Ga1 La1 Rh1 [No. 62] | r2SCAN (remark: metallic, and in good metals electrons carry most of the heat) | ratio of bulk modulus to shear modulus 2.66 | compressional wave velocity 4.02 km s⁻¹ | sound velocity vT (shear mode) 2.01 km s⁻¹ | average sound speed v_avg 2.26 km s⁻¹ | Debye temperature 244 K | theoretical minimum κL 0.59 W/mK
Zn2Sn2Sb3P [C2] | r2SCAN+rVV10 | rate of change of the band gap with pressure 77.8 meV/GPa | calculated band gap volume deformation potential -4.30 eV | calculated logarithmic volume derivative of the minimum direct bandgap -4.30 eV | modulus of hydrostatic compression 55.3 GPa
SmZnAsO [P4/nmm] | r2SCAN | energy offset between the first and second valence bands 0.00 eV
Y3SeS2 [P-3m1] | r2SCAN | spectral reflectance R(λ) at 450 nm 35 % | spectral reflectance R(λ) at 550 nm 70 % | spectral reflectance R(λ) at 633 nm 81 % | spectral reflectance R(λ) at 650 nm 82 %
Ca2 Mg1 Pt3 Si4 [No. 115] | r2SCAN | cell volume per atom 17.9 Å³/atom
Br8 Na2 Sr1 U1 [No. 10] | r2SCAN+U | total magnetic moment per atom 0.17 μB per atom
K1 Rb1 Te1 [No. 62] | r2SCAN+rVV10 | effective mass of electrons along the crystallographic c axis 0.27 m_0 | me*[100] 0.27 m_0 | effective mass of electrons along the crystallographic b axis 0.28 m_0
ScHfZnAl [P4mm] | r2SCAN | Vzz at the Al nucleus -1.09 ×10²¹ V/m² | quadrupole asymmetry parameter for aluminum 0.00 | magnitude of e²qQ/h at the Al site 3.85 MHz | max. NQR freq. (Al) 1.16 MHz
Mo2 V1 W2 [No. 166] | r2SCAN | spectral reflectance R(λ) at 450 nm 56 % | spectral reflectance R(λ) at 550 nm 56 % | spectral reflectance R(λ) at 633 nm 58 % | spectral reflectance R(λ) at 650 nm 59 %
Co1 Fe1 Ti2 [No. 123] | r2SCAN | number of electrons in occupied 3d states per Ti atom 2.9 | mean energy of the filled titanium 3d states measured from the Fermi level -2.25 eV | number of electrons in occupied 3d states per Fe atom 6.9 | mean energy of the filled iron 3d states measured from the Fermi level -1.97 eV | number of electrons in occupied 3d states per Co atom 7.8 | mean energy of the filled cobalt 3d states measured from the Fermi level -2.52 eV
Sc4PdGaAl2 [R-3m] | r2SCAN | ρλ along the worst axis 21.6 ×10⁻¹⁶ Ω m²
Cd(H2PO3)2·H2O [P-1] | r2SCAN+rVV10 | rate of change of the band gap with pressure 44.4 meV/GPa | calculated band gap volume deformation potential -1.47 eV | calculated logarithmic volume derivative of the minimum direct bandgap -1.09 eV | modulus of hydrostatic compression 33.0 GPa